First-principles data

Crystal, Symmetry, Case, Method, Remark, Result
WTeSe, -, "atomically thin sheet, in-plane strain: +0.75%, biaxial", PET-OMat-S (machine-learned potential), -, "strain energy per atom 1.415 meV per atom; average in-plane stress σ2D (+ tensile, − compressive) 0.881 N/m"
Sn2SSe3, P-3m1, -, PBE+D3(BJ), -, unit-cell parameter a 3.798 Å; cell parameter along the c axis 23.82 Å; ρ_calc 5.651 g cm⁻³; mean nearest-neighbor separation 2.687 Å; shortest S nearest-neighbour distance 2.626 Å; maximum distance from S to its first-shell neighbors 2.626 Å
hexagonal boron nitride, -, "+2% biaxial strain in (0001), no Poisson relaxation", optB88-vdW, doubtful, directionally averaged hole effective mass (harmonic mean) 0.967 m_0
TiNiGe2, Pmn21, -, PBEsol, -, theoretical bandgap 0.00 eV
2H-aluminum phosphide, -, -, LAK, -, C33 192.4 GPa; C44 45.72 GPa
Pb2SnTiO6, P4/mmm, -, LAK, -, average volume per atom 13.2 Å3/atom
Ti3Ni3Ga2B, Amm2, +2% biaxial strain in the (001) plane, PBEsol, -, average volume per atom 12.9 Å3/atom
SnGe2O6, C222, -, PBE, -, electron effective mass 0.38 m_0